Si3Se4 (Pbam), uniaxial strain ∥ [010]: -1.6% by PBEsol (remark: doubtful) -> total energy per atom referenced to zero strain 1.935 meV/atom
Al4SiGe3P4 (Cm), under biaxial strain of +2% in the (001) plane by PBEsol -> total energy per atom referenced to zero strain 8.811 meV/atom, avg. in-plane stress (+ = tension) 3.265 GPa
tetradymite (Bi2Te2S) (R-3m), +2.4% shear strain between [11-20] and [0001] by rev-vdW-DF2 -> total energy per atom referenced to zero strain 1.153 meV/atom, shear component of the stress tensor 0.468 GPa
GaAl4N2P3 (I-4m2), under biaxial strain of -2.4% in the (001) plane by PBEsol -> total energy per atom referenced to zero strain 8.979 meV/atom, avg. in-plane stress (+ = tension) -3.874 GPa
BaMgZnGa2 (I-4m2), uniaxially strained by +2% along [110], zero transverse strain by MACE-MPA-0 (machine-learned potential) -> total energy per atom referenced to zero strain 1.780 meV/atom, tension-positive uniaxial stress 1.135 GPa
BaSrO4 (Cmmm), under biaxial strain of +1% in the (100) plane by MACE-MPA-0 (machine-learned potential) -> total energy per atom referenced to zero strain 1.593 meV/atom, avg. in-plane stress (+ = tension) 1.528 GPa
HfZrO4 (Pmmn), +0.75% shear strain between [010] and [100] by PBEsol -> total energy per atom referenced to zero strain 0.336 meV/atom, shear component of the stress tensor 1.304 GPa
orthorhombic Cu2GeSe3 (Imm2), under biaxial strain of -0.5% in the (010) plane by HSE06 -> total energy per atom referenced to zero strain 0.404 meV/atom, avg. in-plane stress (+ = tension) -0.605 GPa